First-principles data

When a molybdenum-for-gallium substitution (Mo_Ga) in chalcopyrite AgGaS₂ [I4̄2d, #122] (1-in-10 replacement) is calculated with r²SCAN, the energy of substitution is 2.10 eV.
When an aluminum-for-titanium substitution (Al_Ti) in 1T-TiTe₂ (1-in-9 replacement) is calculated with HSE06+D3(BJ) (remark: doubtful: it includes the strain energy of another functional's geometry), the energy of substitution is 1.73 eV.
When Cu substituting for Pt (site 1 of 4) in Pt9Zn2Sn [P4/mmm] (1 in 18) is calculated with r²SCAN, the energy of substitution is 0.06 eV.
We ran r²SCAN on a titanium-for-gallium substitution (Ti_Ga) in L21 Co₂MnGa (1-in-8 replacement) (remark: doubtful) and found that its energy of substitution is -0.57 eV.